DFT results

| crystal | space group | method | remark | result |
|---|---|---|---|---|
| Cs3PS4 | I-43m | PET-MAD-S 1.6+D3(BJ) (machine-learned potential) | doubtful: the cell is unstable against strain in DFT | elastic tensor component C11 40.29 GPa; elastic tensor component C12 5.37 GPa; elastic tensor component C44 -7.42 GPa |
| Rb2NbF4 | I4/mmm | r²SCAN | doubtful: the cell is unstable against strain in DFT | elastic tensor component C11 100.0 GPa; elastic tensor component C12 30.27 GPa; elastic tensor component C13 26.20 GPa; elastic tensor component C33 74.68 GPa; elastic tensor component C44 -50.81 GPa |
| Ti2Zn | P-62m | HSEsol | doubtful: the cell is unstable against strain in DFT | elastic tensor component C11 50.24 GPa; elastic tensor component C12 154.7 GPa; elastic tensor component C13 127.1 GPa; elastic tensor component C33 148.1 GPa; elastic tensor component C44 50.76 GPa |
| Cu2Co | P-3m1 | r²SCAN | doubtful | elastic tensor component C11 250.0 GPa; elastic tensor component C12 94.72 GPa; elastic tensor component C13 78.18 GPa; elastic tensor component C33 364.8 GPa; elastic tensor component C44 19.02 GPa |